Formula & Case & Theory & Electron affinity [eV] \\
\hline
As2Te3 & sheet, -1.5% uniaxial strain along a shortest lattice vector & DFT (PBEsol) & 4.0 \\
In2GaSe3 & sheet, +1% uniaxial strain along a shortest lattice vector & DFT (PBEsol) & 4.3 \\